First-principles data

At the DFT (PBEsol) level, the (110) orthorhombic PbBiO₂Cl surface (Cmcm) (5.1 Å thick) shows an electron affinity χ of 2.7 eV. At the rVV10 level, a sheet of ZrTi2Sn2Se10 (C2/m) (1 layer) shows an electron affinity χ of 5.5 eV.